Calculated properties

| Crystal | Case | Functional | Remark | Coverage-induced shift of the transition-state energy from its clean-surface value, both relative to the gas phase [eV] |
|---|---|---|---|---|
| reaction NiCp(NO)* → Ni(Cp)* + NO* on Al/Ni-terminated NiAl(110) precovered with 12.8 Al per nm² | simulation cell of 0.94 nm² in the surface plane | r2SCAN+rVV10//rev-vdW-DF2 | the same calculation in rev-vdW-DF2 missed its lab check on clean surfaces' barriers; the surface itself rearranges; it binds differently on the clean surface | -0.78 |
| reaction Rh(acac)(cod)* → Rh(cyclo[CH2CH2CHCHCH2CHCHCH])(acac)* + H* on Rh(211) precovered with 7.9 O per nm² | 1.78 nm² cell, acac: acetylacetonate, cod: 1,5-cyclooctadiene | rev-vdW-DF2 | this method missed its lab check on clean surfaces' barriers; the barrier may be too high, as the path starts above the reactants' lowest state; the surface itself rearranges; the clean surface was searched harder than the layer; it binds differently on the clean surface | 2.61 |
| the reaction Al(CH3)2Cl* → Al(CH3)Cl* + CH3* on Al-terminated Al3Ta(110) precovered with 8.6 CH3O per nm² | 1.4 nm² cell | r2SCAN+rVV10//rev-vdW-DF2 | the same calculation in rev-vdW-DF2 missed its lab check on clean surfaces' barriers; the layer has a lower arrangement that the search missed; the surface itself rearranges; the layer rearranges into a higher form than its reference, and a lower one may exist; the clean surface was searched harder than the layer; it binds differently on the clean surface; the clean surface's value is doubtful | 2.45 |
| loss of one H atom from adsorbed BH3 to the Ir(111) surface, leaving BH2* and H*, at a boron precoverage of 21.3 atoms per nm² | simulation cell of 1.03 nm² in the surface plane | rev-vdW-DF2 | this method missed its lab check on clean surfaces' barriers; the surface itself rearranges; the layer rearranges into a higher form than its reference, and a lower one may exist; the search may have missed a lower arrangement of the layer; the clean surface's value is doubtful | 0.74 |
| reaction Ru(Me-amd)2(CO)2* → Ru(Me-amd)(CO)2* + Me-amd* on Ru(0001) precovered with 7.5 O per nm² | 1.59 nm² cell, Me-amd: N,N'-dimethylacetamidinate | r2SCAN+rVV10//rev-vdW-DF2 | the same calculation in rev-vdW-DF2 missed its lab check on clean surfaces' barriers; the barrier may be far too high, as the path may not begin at the reactant's lowest pose; the clean surface was searched harder than the layer; it binds differently on the clean surface | 2.69 |
| elementary reaction MoOCl4* → MoCl4* + O* on Si-terminated MoSi2(112) (tetragonal phase) at a preadsorbed Si coverage of 16.9 nm⁻² | simulation cell of 1.24 nm² in the surface plane | RPBE//rev-vdW-DF2 | the layer has a lower arrangement that the search missed; the surface itself rearranges; counts from the reactant's rearranged layer; only an estimate, as no saddle converged; the clean surface's value is doubtful | 0.01 |
| reaction Mo(CH2CHCH2)Cp(CO)2* → Mo(CH2CCH2)Cp(CO)2* + H* on Mo(321) precovered with 10.8 NH per nm² | simulation cell of 1.67 nm² in the surface plane | rev-vdW-DF2 | this method missed its lab check on clean surfaces' barriers; the clean surface was searched harder than the layer; it binds differently on the clean surface | 5.34 |
| Si3H8* → SiH3SiH2SiH2* + H* elementary reaction on Si-terminated CoSi2 ((111) facet) with 4.0 cyclopentadienyl groups per nm² preadsorbed | simulation cell of 1.49 nm² in the surface plane | rev-vdW-DF2 | this method missed its lab check on clean surfaces' barriers; the layer has a lower arrangement that the search missed; the clean surface's cell may differ in width; the clean surface's value is doubtful | 0.87 |
| SiH3Cl* → SiH2Cl* + H* on Ru/Si-terminated CsCl-type RuSi(110) with 14.4 Si/nm² preadsorbed | simulation cell of 0.97 nm² in the surface plane | r2SCAN+rVV10//rev-vdW-DF2 | the same calculation in rev-vdW-DF2 missed its lab check on clean surfaces' barriers; it binds differently on the clean surface | 1.88 |
| cleavage of Al(CH3)2Cl* into Al(CH3)2* + Cl* on an Al3Ti(110) slab terminated by Al and pre-covered by 8.6 CH3 per nm² | simulation cell of 1.4 nm² in the surface plane | optB88-vdW//rev-vdW-DF2 | the same calculation in rev-vdW-DF2 missed its lab check on clean surfaces' barriers; the layer has a lower arrangement that the search missed; the saddle has no imaginary mode on a rigid slab; the surface itself rearranges; the layer rearranges into a lower form than its reference; the layer is metastable; a reactant or product has no intact minimum; the clean surface's value is doubtful | 3.81 |
| reaction Sc(Me-amd)Cp2* → ScCp2* + Me-amd* on Al/Sc-terminated Al3Sc(111) precovered with 2.5 CH3CH(CH2)CH3 per nm² | 2.03 nm² cell, Me-amd: N,N'-dimethylacetamidinate | optB88-vdW//rev-vdW-DF2 | the same calculation in rev-vdW-DF2 missed its lab check on clean surfaces' barriers; the barrier may be far too high, as the path may not begin at the reactant's lowest pose; the clean surface's value is doubtful; it binds differently on the clean surface | 1.89 |
| reaction AlH3(N(CH3)3)* → AlH2(N(CH3)3)* + H* on Al-terminated θ-CuAl2(001) precovered with 2.2 Me-amd per nm² | 1.83 nm² cell, Me-amd: N,N'-dimethylacetamidinate | optB88-vdW//rev-vdW-DF2 | the same calculation in rev-vdW-DF2 missed its lab check on clean surfaces' barriers; the layer has a lower arrangement that the search missed; the layer rearranges into a higher form than its reference, and a lower one may exist; the clean surface's cell may differ in width | 0.79 |
| the reaction Si3H8* → SiH3SiH2SiH2* + H* on Si-terminated PtSi(011) (axes b < a < c) precovered with 4.4 PF3 per nm² | 1.58 nm² cell | rev-vdW-DF2 | this method missed its lab check on clean surfaces' barriers; the layer has a lower arrangement that the search missed; the search may have missed a lower arrangement of the layer; the clean surface was searched harder than the layer; the saddle is mainly another motion than the bond's breaking; it binds differently on the clean surface | 0.18 |
| SiH3CH3(ads) → SiH2CH3(ads) + H(ads) on TaSi2(10-12) (Si termination, F precoverage 15.7 nm⁻²) | simulation cell of 1.53 nm² in the surface plane | RPBE//rev-vdW-DF2 | the layer has a lower arrangement that the search missed; the surface itself rearranges; counts from the reactant's rearranged layer; the search may have missed a lower arrangement of the layer; may include a further rebuilding of the surface; it binds differently on the clean surface | 1.32 |
| SiCl3(ads) → SiCl2(ads) + Cl(ads) on NiSi2(111) (Si termination, O precoverage 7.8 nm⁻²) | simulation cell of 1.15 nm² in the surface plane | r2SCAN+rVV10//rev-vdW-DF2 | the same calculation in rev-vdW-DF2 missed its lab check on clean surfaces' barriers; the layer has a lower arrangement that the search missed; the surface itself rearranges; counts from the reactant's rearranged layer; the search may have missed a lower arrangement of the layer; may include a further rebuilding of the surface | -0.19 |
| reaction SiH3CH3* → CH3* + SiH3* on Si-terminated MnP-type RhSi(011) (axes b < a < c) precovered with 4.4 CH2CHCH2 per nm² | simulation cell of 1.58 nm² in the surface plane | rev-vdW-DF2 | this method missed its lab check on clean surfaces' barriers; the barrier may be too high, as the path starts above the reactants' lowest state; the layer rearranges into a higher form than its reference, and a lower one may exist; it binds differently on the clean surface | 2.47 |